Computed values

At the r²SCAN level, Hf2Zr5NbN8 in No. 10 shows an a-axis lattice constant of 6.441 Å, a b lattice parameter of 4.548 Å and a cell length c of 7.200 Å.
According to r²SCAN, a Sn-on-Al substitution (Sn_Al) (site 1 of 2) in InGaAl2S6 in No. 146 (substituted fraction x = 1/6) has an a-axis lattice constant of 6.256 Å, a cell length c of 17.01 Å, a mean distance between the dopant and its 6 nearest neighbours of 2.667 Å and a relative variation of the volume per atom of 3.363 %.
At the r²SCAN level, a K-on-Ba substitution (K_Ba) in BaMg2Ga6 in No. 71 (substituted fraction x = 1/4) shows an a-axis lattice constant of 4.318 Å, a b lattice parameter of 7.593 Å, a cell length c of 12.01 Å, a mean distance between the dopant and its 12 nearest neighbours of 3.462 Å and a relative variation of the volume per atom of -0.625 %.
At the r²SCAN+rVV10 level, Cl substituting for Te (site 1 of 3) in NbW3S5Te3 in P3m1 (1 in 12) shows an a-axis lattice constant of 3.321 Å, a cell length c of 25.97 Å, a mean distance between the dopant and its 3 nearest neighbours of 2.467 Å and a relative variation of the volume per atom of -1.418 %.
According to r²SCAN, LaFeIrSi2 in No. 119 has an a-axis lattice constant of 4.099 Å, a cell length c of 10.14 Å, a ρ of 8.636 g/cm3, a mean NN distance of 2.521 Å and a min. internuclear distance of 2.347 Å.
At the r²SCAN level, a Rb-on-Ba substitution (Rb_Ba) in BaPt2In in No. 194 (substituted fraction x = 1/8) shows an a-axis lattice constant of 4.659 Å, a cell length c of 11.19 Å, a mean distance between the dopant and its 14 nearest neighbours of 3.688 Å and a relative variation of the volume per atom of 0.977 %.
According to PBEsol, Ag2SnSeTe2 in No. 8 has an a-axis lattice constant of 7.588 Å, a b lattice parameter of 13.37 Å and a cell length c of 7.219 Å.
According to PBEsol, a Cr-on-Mn substitution (Cr_Mn) (site 1 of 5) in Mn14FeCo in No. 123 (substituted fraction x = 1/28) (remark: doubtful) has an a-axis lattice constant of 4.938 Å, a cell length c of 6.899 Å, a mean distance between the dopant and its 12 nearest neighbours of 2.473 Å and a relative variation of the volume per atom of 0.070 %.
At the r²SCAN level, HfTi2GeO8 in No. 71 shows an a-axis lattice constant of 6.030 Å, a b lattice parameter of 6.477 Å and a cell length c of 6.557 Å.
At the r²SCAN level, a P-on-Si substitution (P_Si) (site 2 of 6) in GeSi3C3Sn in No. 156 (16.7% P substitution) shows an a-axis lattice constant of 3.411 Å, a cell length c of 22.51 Å, a mean distance between the dopant and its 3 nearest neighbours of 2.013 Å and a relative variation of the volume per atom of 0.699 %.
At the HSE06 level, S substituting for Se (site 2 of 2) in MgSe in Pmmn (2.78% S) shows an a-axis lattice constant of 4.222 Å, a b lattice parameter of 12.97 Å, a cell length c of 6.205 Å, a mean distance between the dopant and its 4 nearest neighbours of 2.479 Å and a relative variation of the volume per atom of -0.351 %.
According to r²SCAN, Mg2RhAl3 in No. 166 has an a-axis lattice constant of 5.275 Å and a cell length c of 12.44 Å.
At the HSE06 level, CdAl4Sb4S in No. 160 shows an a-axis lattice constant of 7.512 Å, a b lattice parameter of 4.337 Å, a cell length c of 17.75 Å, a ρ of 4.290 g/cm3, a mean NN distance of 2.583 Å and a β angle of the conventional unit cell of 98.11 degrees.
At the r²SCAN level, Rb2Mn3Se4 in No. 72 (remark: not the ground state) shows an a-axis lattice constant of 6.212 Å, a b lattice parameter of 11.86 Å and a cell length c of 14.27 Å.
According to r²SCAN, Ni5Cu7 in No. 156 has an a-axis lattice constant of 2.491 Å and a cell length c of 24.63 Å.
At the PBEsol level, a S-on-Se substitution (S_Se) (5-fold site) in La4MnOSe6 in No. 186 (substituted fraction x = 1/12) shows an a-axis lattice constant of 9.649 Å, a cell length c of 6.993 Å, a mean distance between the dopant and its 5 nearest neighbours of 2.818 Å and a relative variation of the volume per atom of -0.791 %.